Crystal; System; Theory; Remark; Result
rearranged hydroxylated hexagonal La2O3(0001) surface with OH groups, after substitution of Cl for 10.0 OH per nm²; reaction OH(surface) + 1/2 Cl2(g) → Cl(surface) + 1/2 O2(g) + 1/2 H2(g), periodic surface cell, 1.20 nm² in area; HSE06//r²SCAN+rVV10; "not checked against measurements; a rebuilt layer, which a real surface needn't reach"; mean reaction energy (from zero up to this coverage) 0.85 eV
bare Al(111) following nitrogen adsorption, 3.6 × 10¹⁴ cm⁻² N added; reaction N(g) → N(surface), periodic surface cell, 0.83 nm² in area; rev-vdW-DF2//r²SCAN+rVV10; "r2SCAN+rVV10 missed its lab check; a rebuilt layer, which a real surface needn't reach"; mean reaction energy (from zero up to this coverage) -6.72 eV
Si0.5Ge0.5(100)-(2×1) with one H on each dimer atom, after exchanging 6.5 H per nm² for Cl; reaction H(surface) + HCl(g) → Cl(surface) + H2(g), periodic surface cell, 1.23 nm² in area; HSE06//r²SCAN+rVV10; "r2SCAN+rVV10 missed its lab check on metals; one random arrangement of the alloy"; "mean reaction energy (from zero up to this coverage) -0.50 eV; mean reaction energy (from 4.9 per nm² up to this coverage) -0.33 eV"
α-cristobalite SiO2(101) with 4.9 single silanols per nm², after replacing 1.2 OH per nm² by Cl; reaction OH(surface) + HCl(g) → Cl(surface) + H2O(g), 1.63 nm² cell; rev-vdW-DF2//r²SCAN+rVV10; not checked against measurements; "mean reaction energy (from zero up to this coverage) 0.17 eV; mean reaction energy (from 0.6 per nm² up to this coverage) 0.18 eV"